First-principles data

According to HSE12s, an Ag substitutional on Pt (next to 3 Ca, 3 In, 1 La and 4 Pt) in CaLaPt$_{4}$In$_{2}$ (P-6m2) (site fraction 1/16) has a density of states within about 0.4 eV of the Fermi level of 0.377 states/eV per atom. At the r2SCAN+rVV10 level, Ti$_{3}$Co$_{3}$RuAl (C222$_{1}$) (remark: doubtful: it includes the strain energy of another functional's geometry) shows an energy of formation of -0.6 eV/atom. At the r2SCAN+rVV10+SOC level, a Pb substitutional on In (11-fold site) in BaAu$_{4}$In$_{6}$ (P-6m2) (site fraction 1/18) (remark: doubtful: it includes the strain energy of another functional's geometry) shows a substitution energy of 0.7 eV. According to HSE06+D3(BJ), Hf$_{4}$S$_{3}$Se$_{5}$ (Pm) has a theoretical widest gap near the Fermi level of 1.257 eV and a theoretical gap between filled and empty levels of 1.257 eV. At the r2SCAN+rVV10 level, a neutral Co-on-Ti antisite in ScTi$_{2}$Co$_{3}$ (P4/mmm) (relative to the pure elements, supercell of 24 atoms) shows a defect formation energy of 1.5 eV. According to r²SCAN, Al$_{4}$As$_{3}$P (Pm-3m) has an energy of formation of -0.3 eV/atom. At the SevenNet-l3i5 (machine-learned potential) level, Co2Ag2Cu (R3m) shows a volume of 14 Å³/atom. According to PBEsol, SnGe$_{3}$Se$_{3}$Te (R3m) has a lowest optical phonon at the zone centre (negative if imaginary) of 47.77 cm⁻¹. According to MACE-MPA-0 (machine-learned potential), Nb$_{3}$Ni$_{2}$ (I4/mmm) has a shear modulus (Hill average) of 65.87 GPa, a Young's modulus (Hill average) of 175.4 GPa, an elastic constant C11 of 235.8 GPa, an elastic constant C12 of 160.6 GPa, an elastic constant C13 of 119.0 GPa and an elastic constant C33 of 289.2 GPa. According to optB88-vdW, MoSiGe (I4mm) has a theoretical band gap of 0.0 eV. According to SCAN+rVV10, NbPtS3Se (Pm) has a density of states within about 0.4 eV of the Fermi level of 0.422 states/eV per atom. At the r2SCAN+rVV10 level, a neutral Si vacancy (site 2 of 3) in Fe4AlSi3 (P4/mmm) (32-atom cell) shows a density of states within about 0.4 eV of the Fermi level of 0.764 states/eV per atom. According to r²SCAN, Sc$_{6}$ON$_{4}$ (C2/m) has a bulk modulus of 172 GPa. According to r²SCAN, MgAl2SeS3 (Cm) (remark: doubtful) has a hole mass (harmonic mean over directions) of 1.151 m_e. According to LDA (VWN), a (0001)-oriented surface of MgIn$_{6}$Sn$_{2}$ (P-3m1) (9.9 Å slab) (remark: doubtful: it includes the strain energy of another functional's geometry) has a surface energy of 0.6 J/m2. At the PBEsol level, Ga$_{3}$Al$_{2}$P$_{5}$ (Imm2) shows a theoretical smallest direct gap of 1.582 eV.